First-principles data

gaseous Te(vinyl) (name: vinyltellurium) was studied in G0W0@ωB97X-D3(BJ)//ωB97X-D3(BJ) (remark: not checked against measurements), where its ionisation energy of occupied level 7, counted from the highest, degenerate levels grouped equals 16.0 eV, its ionisation energy of occupied level 8, counted from the highest, degenerate levels grouped equals 18.0 eV, its ionisation energy of occupied level 9, counted from the highest, degenerate levels grouped equals 18.4 eV, its ionisation energy of occupied level 10, counted from the highest, degenerate levels grouped equals 20.0 eV, its ionisation energy of occupied level 11, counted from the highest, degenerate levels grouped equals 20.4 eV and its ionisation energy of occupied level 12, counted from the highest, degenerate levels grouped equals 24.7 eV.

Within G0W0@ωB97X-D3(BJ)//ωB97X-D3(BJ), gaseous RhBr(CO) (name: bromo(carbonyl)rhodium) (remark: not checked against measurements) is found to have an ionisation energy of occupied level 7, counted from the highest, degenerate levels grouped of 11.6 eV, an ionisation energy of occupied level 8, counted from the highest, degenerate levels grouped of 11.7 eV, an ionisation energy of occupied level 9, counted from the highest, degenerate levels grouped of 12.1 eV, an ionisation energy of occupied level 10, counted from the highest, degenerate levels grouped of 12.5 eV, an ionisation energy of occupied level 11, counted from the highest, degenerate levels grouped of 17.1 eV and an ionisation energy of occupied level 12, counted from the highest, degenerate levels grouped of 20.2 eV.

Within G0W0@ωB97X-D3(BJ)//ωB97X-D3(BJ), gaseous tBuNHNH2 (name: tert-butylhydrazine) is found to have an ionisation energy of occupied level 7, counted from the highest, degenerate levels grouped of 13.6 eV, an ionisation energy of occupied level 8, counted from the highest, degenerate levels grouped of 14.7 eV, an ionisation energy of occupied level 9, counted from the highest, degenerate levels grouped of 15.1 eV, an ionisation energy of occupied level 10, counted from the highest, degenerate levels grouped of 15.9 eV, an ionisation energy of occupied level 11, counted from the highest, degenerate levels grouped of 16.8 eV and an ionisation energy of occupied level 12, counted from the highest, degenerate levels grouped of 17.3 eV.

Within G0W0@ωB97X-D3(BJ)//ωB97X-D3(BJ), gaseous C5Me5H (name: pentamethylcyclopentadiene) is found to have an ionisation energy of occupied level 7, counted from the highest, degenerate levels grouped of 13.3 eV, an ionisation energy of occupied level 8, counted from the highest, degenerate levels grouped of 13.8 eV, an ionisation energy of occupied level 9, counted from the highest, degenerate levels grouped of 14.0 eV, an ionisation energy of occupied level 10, counted from the highest, degenerate levels grouped of 14.4 eV, an ionisation energy of occupied level 11, counted from the highest, degenerate levels grouped of 14.6 eV and an ionisation energy of occupied level 12, counted from the highest, degenerate levels grouped of 14.9 eV.

Within G0W0@ωB97X-D3(BJ)//ωB97X-D3(BJ), gaseous SiMe(OMe)3 (name: trimethoxy(methyl)silane) is found to have an ionisation energy of occupied level 7, counted from the highest, degenerate levels grouped of 14.2 eV, an ionisation energy of occupied level 8, counted from the highest, degenerate levels grouped of 15.1 eV, an ionisation energy of occupied level 9, counted from the highest, degenerate levels grouped of 15.3 eV, an ionisation energy of occupied level 10, counted from the highest, degenerate levels grouped of 15.5 eV, an ionisation energy of occupied level 11, counted from the highest, degenerate levels grouped of 15.9 eV and an ionisation energy of occupied level 12, counted from the highest, degenerate levels grouped of 16.6 eV.

gaseous ScPhCl2 (name: dichloro(phenyl)scandium) was studied in G0W0@ωB97X-D3(BJ)//ωB97X-D3(BJ) (remark: not checked against measurements), where its ionisation energy of occupied level 7, counted from the highest, degenerate levels grouped equals 12.6 eV, its ionisation energy of occupied level 8, counted from the highest, degenerate levels grouped equals 12.8 eV, its ionisation energy of occupied level 9, counted from the highest, degenerate levels grouped equals 13.1 eV, its ionisation energy of occupied level 10, counted from the highest, degenerate levels grouped equals 14.0 eV, its ionisation energy of occupied level 11, counted from the highest, degenerate levels grouped equals 15.1 eV and its ionisation energy of occupied level 12, counted from the highest, degenerate levels grouped equals 15.5 eV.

gaseous PdCp(OH) (name: (cyclopentadienyl)(hydroxo)palladium) was studied in G0W0@ωB97X-D3(BJ)//ωB97X-D3(BJ) (remark: not checked against measurements; a ground state's spin is unsure), where its ionisation energy of occupied level 7, counted from the highest, degenerate levels grouped equals 10.0 eV, its ionisation energy of occupied level 8, counted from the highest, degenerate levels grouped equals 10.4 eV, its ionisation energy of occupied level 9, counted from the highest, degenerate levels grouped equals 10.7 eV, its ionisation energy of occupied level 10, counted from the highest, degenerate levels grouped equals 10.9 eV, its ionisation energy of occupied level 11, counted from the highest, degenerate levels grouped equals 11.1 eV and its ionisation energy of occupied level 12, counted from the highest, degenerate levels grouped equals 12.5 eV.

gaseous ZrCl2(NEt2) (name: dichloro(diethylamido)zirconium) was studied in G0W0@ωB97X-D3(BJ)//ωB97X-D3(BJ) (remark: not checked against measurements), where its ionisation energy of occupied level 7, counted from the highest, degenerate levels grouped equals 12.3 eV, its ionisation energy of occupied level 8, counted from the highest, degenerate levels grouped equals 12.6 eV, its ionisation energy of occupied level 9, counted from the highest, degenerate levels grouped equals 12.8 eV, its ionisation energy of occupied level 10, counted from the highest, degenerate levels grouped equals 13.1 eV, its ionisation energy of occupied level 11, counted from the highest, degenerate levels grouped equals 13.6 eV and its ionisation energy of occupied level 12, counted from the highest, degenerate levels grouped equals 14.1 eV.

Within G0W0@ωB97X-D3(BJ)//ωB97X-D3(BJ), gaseous GaMeF (name: fluoro(methyl)gallium) (remark: not checked against measurements) is found to have an ionisation energy of occupied level 7, counted from the highest, degenerate levels grouped of 14.8 eV, an ionisation energy of occupied level 8, counted from the highest, degenerate levels grouped of 15.3 eV, an ionisation energy of occupied level 9, counted from the highest, degenerate levels grouped of 15.6 eV, an ionisation energy of occupied level 10, counted from the highest, degenerate levels grouped of 22.7 eV, an ionisation energy of occupied level 11, counted from the highest, degenerate levels grouped of 26.7 eV and an ionisation energy of occupied level 12, counted from the highest, degenerate levels grouped of 34.6 eV.

gaseous Ni(allyl)2 (name: bis(allyl)nickel) was studied in G0W0@ωB97X-D3(BJ)//ωB97X-D3(BJ) (remark: not checked against measurements), where its ionisation energy of occupied level 7, counted from the highest, degenerate levels grouped equals 10.7 eV, its ionisation energy of occupied level 8, counted from the highest, degenerate levels grouped equals 12.1 eV, its ionisation energy of occupied level 9, counted from the highest, degenerate levels grouped equals 13.2 eV, its ionisation energy of occupied level 10, counted from the highest, degenerate levels grouped equals 13.4 eV, its ionisation energy of occupied level 11, counted from the highest, degenerate levels grouped equals 14.6 eV and its ionisation energy of occupied level 12, counted from the highest, degenerate levels grouped equals 16.1 eV.

gaseous Ni(PF3) (name: (trifluorophosphine)nickel) was studied in G0W0@ωB97X-D3(BJ)//ωB97X-D3(BJ) (remark: not checked against measurements), where its ionisation energy of occupied level 7, counted from the highest, degenerate levels grouped equals 16.8 eV, its ionisation energy of occupied level 8, counted from the highest, degenerate levels grouped equals 18.1 eV, its ionisation energy of occupied level 9, counted from the highest, degenerate levels grouped equals 18.8 eV, its ionisation energy of occupied level 10, counted from the highest, degenerate levels grouped equals 22.0 eV, its ionisation energy of occupied level 11, counted from the highest, degenerate levels grouped equals 37.7 eV and its ionisation energy of occupied level 12, counted from the highest, degenerate levels grouped equals 39.1 eV.

gaseous Si(NMe2)3(OH) (name: tris(dimethylamino)(hydroxy)silane) was studied in G0W0@ωB97X-D3(BJ)//ωB97X-D3(BJ), where its ionisation energy of occupied level 7, counted from the highest, degenerate levels grouped equals 13.0 eV, its ionisation energy of occupied level 8, counted from the highest, degenerate levels grouped equals 13.7 eV, its ionisation energy of occupied level 9, counted from the highest, degenerate levels grouped equals 13.9 eV, its ionisation energy of occupied level 10, counted from the highest, degenerate levels grouped equals 14.9 eV, its ionisation energy of occupied level 11, counted from the highest, degenerate levels grouped equals 15.1 eV and its ionisation energy of occupied level 12, counted from the highest, degenerate levels grouped equals 15.3 eV.

Within G0W0@ωB97X-D3(BJ)//ωB97X-D3(BJ), gaseous SiMe3(OiPr) (name: isopropoxytrimethylsilane) is found to have an ionisation energy of occupied level 7, counted from the highest, degenerate levels grouped of 13.9 eV, an ionisation energy of occupied level 8, counted from the highest, degenerate levels grouped of 14.4 eV, an ionisation energy of occupied level 9, counted from the highest, degenerate levels grouped of 14.9 eV, an ionisation energy of occupied level 10, counted from the highest, degenerate levels grouped of 15.0 eV, an ionisation energy of occupied level 11, counted from the highest, degenerate levels grouped of 15.5 eV and an ionisation energy of occupied level 12, counted from the highest, degenerate levels grouped of 17.4 eV.

gaseous IrCp(CO) (name: carbonyl(cyclopentadienyl)iridium) was studied in G0W0@ωB97X-D3(BJ)//ωB97X-D3(BJ) (remark: not checked against measurements; a ground state's spin is unsure), where its ionisation energy of occupied level 7, counted from the highest, degenerate levels grouped equals 9.6 eV, its ionisation energy of occupied level 8, counted from the highest, degenerate levels grouped equals 10.1 eV, its ionisation energy of occupied level 9, counted from the highest, degenerate levels grouped equals 10.3 eV, its ionisation energy of occupied level 10, counted from the highest, degenerate levels grouped equals 10.7 eV, its ionisation energy of occupied level 11, counted from the highest, degenerate levels grouped equals 11.2 eV and its ionisation energy of occupied level 12, counted from the highest, degenerate levels grouped equals 13.7 eV.

Within G0W0@ωB97X-D3(BJ)//ωB97X-D3(BJ), gaseous CuCp(OH2) (name: aqua(cyclopentadienyl)copper) (remark: not checked against measurements) is found to have an ionisation energy of occupied level 7, counted from the highest, degenerate levels grouped of 12.9 eV, an ionisation energy of occupied level 8, counted from the highest, degenerate levels grouped of 14.8 eV, an ionisation energy of occupied level 9, counted from the highest, degenerate levels grouped of 16.9 eV, an ionisation energy of occupied level 10, counted from the highest, degenerate levels grouped of 16.9 eV, an ionisation energy of occupied level 11, counted from the highest, degenerate levels grouped of 20.7 eV and an ionisation energy of occupied level 12, counted from the highest, degenerate levels grouped of 21.5 eV.

gaseous SiCl3(NHMe) (name: trichloro(methylamino)silane) was studied in G0W0@ωB97X-D3(BJ)//ωB97X-D3(BJ), where its ionisation energy of occupied level 7, counted from the highest, degenerate levels grouped equals 14.5 eV, its ionisation energy of occupied level 8, counted from the highest, degenerate levels grouped equals 15.6 eV, its ionisation energy of occupied level 9, counted from the highest, degenerate levels grouped equals 16.8 eV and its ionisation energy of occupied level 10, counted from the highest, degenerate levels grouped equals 18.4 eV.

gaseous PdH(acac) (name: (acetylacetonato)hydridopalladium) was studied in G0W0@ωB97X-D3(BJ)//ωB97X-D3(BJ) (remark: not checked against measurements), where its ionisation energy of occupied level 7, counted from the highest, degenerate levels grouped equals 12.4 eV, its ionisation energy of occupied level 8, counted from the highest, degenerate levels grouped equals 12.7 eV, its ionisation energy of occupied level 9, counted from the highest, degenerate levels grouped equals 13.2 eV, its ionisation energy of occupied level 10, counted from the highest, degenerate levels grouped equals 14.0 eV, its ionisation energy of occupied level 11, counted from the highest, degenerate levels grouped equals 14.3 eV and its ionisation energy of occupied level 12, counted from the highest, degenerate levels grouped equals 14.6 eV.

Within G0W0@ωB97X-D3(BJ)//ωB97X-D3(BJ), gaseous MnBr (name: manganese monobromide) (remark: not checked against measurements) is found to have an ionisation energy of occupied level 7, counted from the highest, degenerate levels grouped of 14.3 eV and an ionisation energy of occupied level 8, counted from the highest, degenerate levels grouped of 22.8 eV.

Within G0W0@ωB97X-D3(BJ)//ωB97X-D3(BJ), gaseous La(vinyl)3 (name: trivinyllanthanum) (remark: not checked against measurements) is found to have an ionisation energy of occupied level 7, counted from the highest, degenerate levels grouped of 15.1 eV, an ionisation energy of occupied level 8, counted from the highest, degenerate levels grouped of 15.4 eV, an ionisation energy of occupied level 9, counted from the highest, degenerate levels grouped of 18.4 eV, an ionisation energy of occupied level 10, counted from the highest, degenerate levels grouped of 23.0 eV, an ionisation energy of occupied level 11, counted from the highest, degenerate levels grouped of 23.6 eV and an ionisation energy of occupied level 12, counted from the highest, degenerate levels grouped of 25.4 eV.

gaseous PdCp2 (name: bis(cyclopentadienyl)palladium) was studied in G0W0@ωB97X-D3(BJ)//ωB97X-D3(BJ) (remark: not checked against measurements; a ground state's spin is unsure), where its ionisation energy of occupied level 7, counted from the highest, degenerate levels grouped equals 11.5 eV, its ionisation energy of occupied level 8, counted from the highest, degenerate levels grouped equals 12.3 eV, its ionisation energy of occupied level 9, counted from the highest, degenerate levels grouped equals 12.7 eV, its ionisation energy of occupied level 10, counted from the highest, degenerate levels grouped equals 12.9 eV, its ionisation energy of occupied level 11, counted from the highest, degenerate levels grouped equals 13.4 eV and its ionisation energy of occupied level 12, counted from the highest, degenerate levels grouped equals 13.6 eV.

Within G0W0@ωB97X-D3(BJ)//ωB97X-D3(BJ), gaseous GaCl(OMe) (name: chloro(methoxo)gallium) (remark: not checked against measurements) is found to have an ionisation energy of occupied level 7, counted from the highest, degenerate levels grouped of 13.3 eV, an ionisation energy of occupied level 8, counted from the highest, degenerate levels grouped of 13.9 eV, an ionisation energy of occupied level 9, counted from the highest, degenerate levels grouped of 15.4 eV, an ionisation energy of occupied level 10, counted from the highest, degenerate levels grouped of 15.7 eV, an ionisation energy of occupied level 11, counted from the highest, degenerate levels grouped of 16.5 eV and an ionisation energy of occupied level 12, counted from the highest, degenerate levels grouped of 22.3 eV.

gaseous NiCp(OH) (name: (cyclopentadienyl)(hydroxo)nickel) was studied in G0W0@ωB97X-D3(BJ)//ωB97X-D3(BJ) (remark: not checked against measurements), where its ionisation energy of occupied level 7, counted from the highest, degenerate levels grouped equals 10.6 eV, its ionisation energy of occupied level 8, counted from the highest, degenerate levels grouped equals 10.9 eV, its ionisation energy of occupied level 9, counted from the highest, degenerate levels grouped equals 11.2 eV, its ionisation energy of occupied level 10, counted from the highest, degenerate levels grouped equals 11.2 eV, its ionisation energy of occupied level 11, counted from the highest, degenerate levels grouped equals 13.3 eV and its ionisation energy of occupied level 12, counted from the highest, degenerate levels grouped equals 13.3 eV.

gaseous PHF2 (name: difluorophosphine) was studied in G0W0@ωB97X-D3(BJ)//ωB97X-D3(BJ), where its ionisation energy of occupied level 7, counted from the highest, degenerate levels grouped equals 18.6 eV.

gaseous V(OMe) (name: methoxovanadium) was studied in G0W0@ωB97X-D3(BJ)//ωB97X-D3(BJ) (remark: not checked against measurements), where its ionisation energy of occupied level 7, counted from the highest, degenerate levels grouped equals 15.0 eV, its ionisation energy of occupied level 8, counted from the highest, degenerate levels grouped equals 15.2 eV, its ionisation energy of occupied level 9, counted from the highest, degenerate levels grouped equals 21.5 eV and its ionisation energy of occupied level 10, counted from the highest, degenerate levels grouped equals 29.6 eV.